PBEsol on HSE06 geometries predicts that a nearest-neighbor Al_Ge–Ga_Ge pair in rutile GeO2 (P42/mnm) (charge -1, spin 1/2, about Cs symmetry, nucleus: Al with 6 O at 1.84 to 1.98 Å, part of the defect, 1.98 Å from the atom with the most spin) (remark: the isotropic part lacks core polarization) has an isotropic ²⁷Al hyperfine coupling a of -10.5 MHz and an axial ²⁷Al hyperfine coupling b (A∥ = a + 2b) of 0.40 MHz. DFT (r2SCAN) predicts that an O atom (bonded to 1 In and 3 Zn; 2.98 Å from the defect) at an O vacancy holding one H (charge -1; as H on metal; the missing O was bonded to 2 In and 1 Zn; nearest metals In at 1.4 Å, In at 2.0 Å, Zn at 3.1 Å, Zn at 3.2 Å and In at 3.7 Å) in amorphous oxide of In and Zn in the atomic ratio 2:1 (remark: such values missed their lab check; a learned potential made the glass; metals trap two of the electrons, and in HSE06 such forms are almost never as stable as charge +1; includes a lasting rearrangement of the glass) has a quadrupole coupling C_Q of ¹⁷O of -3.25 MHz and a field-gradient asymmetry η of 0.47. RPBE gives yttrium impurity at the CSL Σ5 (310)[001] symmetric tilt boundary in fcc copper (solute coverage of one atom per 0.81 nm²) (remark: only its sign in r2SCAN was checked against measurements) a Rice-Wang change in the work of separation per solute atom (negative if embrittling) (solute left where the cleavage finds it) of 0.58 eV. ωB97M-V/C-PCM//B3LYP-D4 with no outer waters gives the aqueous equilibrium [Hg(C2O4)(H2O)3] + C2O4²⁻ ⇌ [Hg(C2O4)2(H2O)2]²⁻ + H2O (ligand, in any protonation state: oxalate) (remark: the same calculation in ωB97M-V/SMD missed its lab check) a log10 of the binding constant at 25 °C of 14.6. RPBE ΔSCF on r2SCAN+rVV10 geometries gives a surface Co atom (bonded to 9 Co, and to W of the adsorbate; 0.2 Å below the adsorbate-free surface's top heavy atom) beside reacted WCl6 (split into Cl4W (on Co) and 2 × Cl (on Co)) on Co(0001) (clean surface) (coverage 1.19 × 10¹⁴ cm⁻²) (remark: its lab check passed, but had no case like this; other products may be lower; about the mean of a spin-split line) a core-level Co 2p3/2 binding-energy shift (relative to the substrate's own line) of 0.34 eV. TASK on r2SCAN geometries predicts that a 3C-SiC crystal (F-43m) with 1.5×10²¹ selenium atoms per cubic centimeter incorporated on 3.12% of its carbon sites (periodic charge-neutral doping, pristine r2SCAN lattice constants, SOC not included) (remark: not checked against measurements) has a number of free electrons per dopant of 2. HISS gives N substituting for O near the a-HfO2/a-InGaZn4O7 interface (0.2 Å into the amorphous InGaZn4O7 from interface 2, at a site bonded to 2 Hf + 1 Zn, Fermi level at the VBM of amorphous InGaZn4O7, against N2 molecules and O2 molecules) (remark: one site in one model; not checked against measurements) a formation energy (charge +2) of -0.13 eV, a formation energy (charge +1) of 2.49 eV, a formation energy (charge 0) of 5.38 eV and a formation energy (charge -1) of 8.69 eV. r2SCAN-D4//ωB97X-D3(BJ) gives the reaction Cu(acac) + CH3CH2I → Cu(C2H5)(acac)I in the gas phase (acac: acetylacetonate) (remark: the same calculation in ωB97M-V missed its lab check on transition metals' reaction enthalpies) a reaction enthalpy at 298 K of -130.7 kJ/mol. rev-vdW-DF2 predicts that interstitial N in the subsurface of Sc-terminated ScSi(010) (axes c < a < b, the most weakly bound atom of an adsorbed layer of 5.2 N atoms/nm² (3 per cell), with the others left on the surface, most stable site up to 2.15 Å deep) has a largest displacement of a host atom (in the cell, from all its N atoms together) of 0.74 Å and a strain energy of the host lattice (in the cell, from all its N atoms together) of 1.63 eV. DFT (r2SCAN) predicts that Mn substituting for Co at the Σ3 (112)[1-10] symmetric tilt grain boundary in fluorite CoSi2 (one solute atom per 1.04 nm²) (remark: not checked against measurements) has a segregation energy from a substitutional site in bulk CoSi2 (negative if bound) (most stable site) of -0.72 eV. DFT (r2SCAN) gives a Zn atom (bonded to 3 O; to 4 O without the defect; 1.72 Å from the defect) (the lower in shift of 2 such) at an O vacancy (charge 0; the missing O was bonded to 1 Ga and 3 Zn; nearest metals Ga at 1.4 Å, Zn at 1.7 Å, Zn at 1.7 Å, Zn at 2.3 Å and Zn at 3.3 Å) in In-Ga-Zn oxide (amorphous, 1:1:2 metal atomic ratio) (remark: not checked against measurements; a learned potential made the glass; with the core hole its sign may differ) an initial-state Zn 1s binding-energy shift (relative to its element's mean in the defect-free film) of 0.67 eV and an initial-state Zn 1s binding-energy shift (relative to the same atom without the defect) of 0.82 eV. PBEsol on HSE06 geometries gives a nearest-neighbor Al_Si–F_O pair in ZrSiO4 (I41/amd) (charge -1, spin 1/2, about Cs symmetry, nucleus: O with 1 Si at 1.61 Å and 2 Zr at 2.19 to 2.21 Å, 2.21 Å from the atom with the most spin, mean of 2 alike) an isotropic ¹⁷O hyperfine coupling a of 5.45 MHz, an axial ¹⁷O hyperfine coupling b (A∥ = a + 2b) of -0.73 MHz and a net spin on the atom (in its Voronoi cell) of 0.027 electrons. hybrid DFT (HSE06) predicts that monoclinic (P21/c) HfO2 with Si on 3.12% of the cation sites and Ce on 3.12% of the cation sites (stress-free, one quasi-random Hf30SiCeO64 cell) (remark: not checked against measurements) has a calculated band gap (counting any defect levels) of 4.24 eV. PBE0-D3(BJ)//ωB97X-D3(BJ) predicts that the gas-phase oxygen transfer Rh(hfac)(CO)2 + N2O → RhO(hfac)(CO)2 + N2 (hfac: hexafluoroacetylacetonate) (remark: the same calculation in ωB97M-V missed its lab check on activation energies; a far lower saddle may exist) has an activation enthalpy at 298 K (from separated reactants, triplet path) of 230.7 kJ/mol. DD-PBE0 on HSE06 geometries predicts that a nearest-neighbor In_Si–Te_Si pair in Si-I (charge 0, spin 1/2, about C3v symmetry, nucleus: In with 3 Si at 2.50 Å and 1 Te at 2.85 Å, part of the defect, 4.35 Å from the atom with the most spin) (remark: the cell is far too small for this state; the isotropic part lacks core polarization) has an isotropic ¹¹⁵In hyperfine coupling a of 36.6 MHz and an axial ¹¹⁵In hyperfine coupling b (A∥ = a + 2b) of 4.18 MHz. DFT (r2SCAN) gives a nearest-neighbor Al_Hf–S_O pair in monoclinic HfO2 (P21/c) (charge state -1, at the O site coordinated by 4 Hf at 2.14–2.25 Å) a Bader charge of O (one atom 2.1 Å from the defect's centre) of -1.39 e, a Bader charge of O (one atom 2.3 Å from the defect's centre) of -1.43 e, a Bader charge of O (one atom 2.4 Å from the defect's centre) of -1.45 e, a Bader charge of O (one atom 2.5 Å from the defect's centre) of -1.31 e, a Bader charge of O (one atom 2.6 Å from the defect's centre) of -1.29 e and a Bader charge of O (one atom 2.9 Å from the defect's centre) of -1.41 e. PBEsol on HSE06 geometries predicts that Ca on Al's site next to Ti on Al's site in wurtzite AlN (P63mc) (charge +1, spin 1/2, about C1 symmetry, nucleus: Ti with 4 N at 1.85 to 1.93 Å, part of the defect, 4.76 Å from the atom with the most spin) has a net spin on the atom (in its Voronoi cell) of 0.000 electrons. DFT (r2SCAN) predicts that a nearest-neighbor V_As–H_i pair in B3 AlAs (charge 0, C2v symmetry, local vibrational mode: the 3rd highest of 7, a bend or wag of H across its bonds to Al and Al) (remark: the cell may be too small; may depend on the cell's size and k-points) has a share of the mode's kinetic energy (on the defect's H) of 0.97 and an angle of the motion from a ⟨110⟩ direction (for the defect's H) of 0 degrees. DFT (r2SCAN) predicts that a Si monovacancy near the interface between SiO2 and Si(111) (site coordinated to 4 Si in the Si layer, 7.8 Å from interface 2, Fermi level at the top of the Si valence band, with respect to elemental Si) (remark: one site in one model; a nearby site is lower; a lower state of another sort isn't counted; not checked against measurements) has a formation energy (charge 0) of 3.95 eV and a formation energy (charge -1) of 4.53 eV. LAK on r2SCAN geometries predicts that a Zn atom (bonded to 4 O; 3.67 Å from the defect) at an O vacancy with one H 3.8 Å away (charge -1; as H on metal; the missing O was bonded to 2 Ga and 1 Zn; the metals nearest to the vacant site are Zn at 1.7 Å, Ga at 1.8 Å, Zn at 2.1 Å, Zn at 2.4 Å and Zn at 2.8 Å) in amorphous oxide of Ga and Zn in the atomic ratio 1:2 (remark: such values missed their lab check; a learned potential made the glass; metals trap two of the electrons, and in HSE06 such forms are almost never as stable as charge +1) has a quadrupole coupling C_Q of ⁶⁷Zn of -21.4 MHz. PBEsol on HSE06 geometries predicts that a nearest-neighbor Cl_O–Ga_Zr pair in monoclinic ZrO2 (charge -1, spin 1/2, on the O site with 3 Zr at a mean 2.09 Å, about C1 symmetry, nucleus: Zr with 7 O at 2.05 to 2.30 Å, 5.64 Å from the atom with the most spin) (remark: hardly checked against measurements for such a metal; this charge is never the stable one; much of the isotropic part may be the PAW potential's error; the isotropic part is numerically unsure by about 3 MHz; the orbital term is left out, and may be large; the isotropic part lacks core polarization) has an isotropic ⁹¹Zr hyperfine coupling a of -6.79 MHz. transition-state theory on RPBE with r2SCAN+rVV10's prefactor predicts that a single Mg adatom at a B-type step on Mg(0001) (remark: the same calculation in r2SCAN+rVV10 missed its lab check on barriers; only a scale, as the barrier is under 3 kT) has a rate per path of hopping along the step's foot (400 °C) of 2e+11 s⁻¹. ωB97M-V/SMD//B3LYP-D4 predicts that aqueous Al-O scission with H3PO4 as the etching species (AlCl2(H2O)-OAl(OH)2(H2O) cluster for Al2O3) (plus 3 explicit H2O, etchant conc. 1 M, route beginning with attachment of the incoming group to the metal) (remark: this method missed its lab check; the metal has fewer neighbors than in many solids, so may react far more easily than its film; the metal may hold too few waters; ωB97M-V's barriers on metals are below measured ones; forms with a further bridge, which can be much lower, were left out) has a gas-phase electronic part of the Gibbs energy barrier at 25 °C of 290.1 kJ/mol, a continuum solvation part of the Gibbs energy barrier at 25 °C of -267.7 kJ/mol, a zero-point part of the Gibbs energy barrier at 25 °C of 7.7 kJ/mol, a thermal enthalpy part of the Gibbs energy barrier at 25 °C of -3.3 kJ/mol and an entropic (-TΔS) part of the Gibbs energy barrier at 25 °C of 6.0 kJ/mol. ωB97M-V/SMD//B3LYP-D4 predicts that the NH3-assisted Ge-Si hydrolysis step in aqueous etching of SiGe (modeled by the GeH(SiH3)(OH)-SiH3 cluster) (associative pathway, 3 additional explicit waters, etchant concentration 1 mol/L) (remark: this method missed its lab check) has a Gibbs energy of the reactant complex relative to the separated reactants (25 °C) of 20.5 kJ/mol, a Gibbs energy of the first intermediate relative to the separated reactants (adduct, 25 °C) of 55.8 kJ/mol, a Gibbs energy of the second transition state relative to the separated reactants (Ge-Si breaks, 25 °C) of 122.8 kJ/mol, a Gibbs energy of the second intermediate relative to the separated reactants (with the bond broken and a new group on the center, 25 °C) of 113.2 kJ/mol, a Gibbs energy of the third transition state relative to the separated reactants (H transfer, 25 °C) of 124.5 kJ/mol and a Gibbs energy of the product complex relative to the separated reactants (25 °C) of 1.0 kJ/mol. PBEsol ΔSCF on r2SCAN+rVV10 geometries predicts that a Hf atom (in C9H24HfN3; bonded to 3 N, and to 2 O of the surface) of the adsorbed product of the step O-H* + Hf(NEtMe)4 → O-Hf(NEtMe)3* + HNEtMe on hydroxylated wurtzite ZnO(10-10), with 3.0 terminal OH, 3.0 bridging OH and 3.0 H2O per nm² (coverage 0.75 per nm²) (remark: its lab check passed, but had no case like this; its calibration, in a metal, may not carry over; the product may have lower forms; less sure for a transition metal in a compound) has a core-level Hf 4f7/2 binding energy (from the vacuum level of the adsorbate-free surface, calibrated to one measured line) of 19.54 eV. DFT (r2SCAN) predicts that an added O atom (bonded to 6 Ti at 2.15 to 2.48 Å; 4.4 Å into the electrode from the electrode's outer plane) at O on N's site (4.4 Å into the electrode from the electrode's outer plane) in a stack of monoclinic HfO2(010) between TiN(001) electrodes with 7.5 more O per nm² (remark: one small model of the interface) has a Bader charge of O (ground state) of -1.42 e. HSE06 on r2SCAN geometries predicts that an O atom (bonded to 2 In and 1 Zn; to 2 In and 2 Zn without the defect; 2.82 Å from the defect) at an O vacancy (charge +2; the missing O was bonded to 1 In and 2 Zn; nearest metals In at 2.2 Å, Zn at 2.7 Å, Zn at 2.8 Å, Zn at 2.8 Å and Zn at 3.0 Å) in In-Ga-Zn oxide (amorphous, 5:1:6 metal atomic ratio) (remark: such values missed their lab check; a learned potential made the glass; includes a lasting rearrangement of the glass; the sign means little, as η is near 1) has a quadrupole coupling C_Q of ¹⁷O of -4.42 MHz. G0W0@ωB97X-D3(BJ)//ωB97X-D3(BJ) gives gaseous GaCl2(iPr-amd) (name: dichloro(N,N'-diisopropylacetamidinato)gallium) a binding energy of occupied level 1 (counted from the highest, with levels of like energy grouped) of 8.6 eV. r2SCAN ΔSCF on r2SCAN+rVV10 geometries gives a Si atom (bonded to 3 C and N; one of 2 alike) of intact adsorbed SiMe3(NHSiMe3) on pristine NiSi(010) in the Pnma setting with b as the smallest lattice parameter (coverage 0.44 × 10¹⁴ cm⁻²) (remark: not checked against measurements; the thin slab distorts; the surface is metastable, as it has a lower form; at best metastable, as a reacted form is lower) a core-level Si 2p3/2 binding-energy shift (relative to Si bonded to N and 3 C in gaseous SiMe3(NHSiMe3), after adding the adsorbate-free surface's work function) of 0.48 eV, an initial-state part of the Si 2p3/2 shift (relative to Si bonded to N and 3 C in gaseous SiMe3(NHSiMe3), after adding the adsorbate-free surface's work function) of 2.18 eV and a final-state (screening) part of the Si 2p3/2 shift (relative to Si bonded to N and 3 C in gaseous SiMe3(NHSiMe3), after adding the adsorbate-free surface's work function) of -1.70 eV. optB88-vdW on rev-vdW-DF2 geometries predicts that an ordered monolayer of the phosphonic acid C6H6F9O3P (R-PO(OH)2 → RPO3H* + ½ H2, R = 1H,1H,2H,2H-perfluorohexyl) on unmodified iridium (111) (3.14 molecules/nm², 2 per cell) (remark: this kind of calculation missed its lab check; such changes were mostly too negative; noisy by about 0.05 eV) has a change in work function on coating of -0.29 eV. ωB97M-V/SMD//B3LYP-D4 predicts that Si–Ge bond cleavage in SiH(GeH3)2-GeH3 (a cluster model of SiGe) by aqueous F⁻ in the presence of NH4⁺ (extra explicit H2O: 3, etchant: 1 mol/L, preassociated, mechanism: associative) (remark: this method missed its lab check; no saddle was found, so a constrained structure stands in for it) has a Gibbs energy of the second transition state relative to the separated reactants (Si-Ge breaks, 25 °C) of 84.1 kJ/mol. harmonic transition-state theory on rev-vdW-DF2 gives the reaction Ni(Me-amd)2* → Ni(Me-amd)* + Me-amd* on Al/Ni-terminated NiAl(110) precovered with 5.5 C2H5 per nm² (1.64 nm² cell, Me-amd: N,N'-dimethylacetamidinate) (remark: this method missed its lab check on clean surfaces' barriers; the layer rearranges into a lower form than its reference; the barrier may be far too high, as the path may not begin at the reactant's lowest pose; counts from the reactant's rearranged layer; the top may be too high, as its layer is in a higher form than the reactant's; the search may have missed a lower arrangement of the layer; the barrier may be far too high, as the top wasn't joined to the reactant; getting through the layer probably has a higher barrier; no saddle, as the path falls straight to the products; may be too fast, as any rise to the separated fragments isn't counted) a log10 of the forward rate constant in s⁻¹ (200 °C) of -3.3, a log10 of the forward rate constant in s⁻¹ (300 °C) of -1.4 and a log10 of the forward rate constant in s⁻¹ (400 °C) of -0.1.